| Crystal | System | Theory | Remark | Al 2p3/2 XPS peak position on a binding-energy scale zeroed at the adsorbate-free surface's vacuum level and calibrated with one measured line [eV] |
|---|---|---|---|---|
| clean α-Al2O3(0001) | surface Al atom (bonded to 3 O, and to Cl of the adsorbate; 0.5 Å above the adsorbate-free surface's top heavy atom) beside reacted SiH3Cl (split into SiH3 (on O) and Cl (on Al)), areal coverage of 0.73 per square nanometer | HSE06 ΔSCF on r2SCAN+rVV10 geometries | its lab check passed, but had no case like this; its calibration, in a metal, may not carry over; other products may be lower | 77.75 |